A neutral Sn vacancy in SnPtO4 [P2/m] (24-atom cell, from the pure elements) was studied in PBEsol, where its defect formation energy equals 7.98 eV. Within rMS-RPBEl, a neutral Ni vacancy in SrNiSi [P4/nmm] (24-atom cell, from the pure elements) (remark: doubtful: it includes the strain energy of another functional's geometry) is found to have a defect formation energy of 1.08 eV. A neutral Se vacancy (site 1 of 3) in a sheet of Pt₃Hf₂S₇Se₃ (pure-element reservoirs, 30-atom supercell) was studied in BEEF-vdW (remark: doubtful: it includes the strain energy of another functional's geometry), where its defect formation energy equals 2.43 eV. Within r2SCAN, a neutral As-on-Sb antisite (site 2 of 3) in ordered In₀.₈₇₅Ga₀.₁₂₅As₀.₆₂₅Sb₀.₃₇₅ [#6] (pure-element reservoirs, 32-atom supercell) is found to have a defect formation energy of -0.34 eV. Within rVV10, a neutral S vacancy (next to 1 Nb and 2 W) in W₃NbS₆Se₂ [#44] (pure-element reservoirs, 24-atom supercell) is found to have a defect formation energy of 3.28 eV. Within r2SCAN, a neutral Ag vacancy (site 2 of 2) in SnAg₂SrS₃Se [#1] (pure-element reservoirs, 32-atom supercell) is found to have a defect formation energy of 0.34 eV. Within PET-OMat-S (machine-learned potential), a neutral Cl interstitial in NiMnCl₆ [#162] (pure-element reservoirs, 24-atom supercell) (remark: doubtful: it includes the strain energy of another functional's geometry) is found to have a defect formation energy of 1.30 eV. Within r2SCAN, a neutral Pd vacancy (site 1 of 4) in Tl₉Pd₁₃ [#164] (Tl-rich limit, 44-atom supercell) is found to have a defect formation energy of 0.63 eV.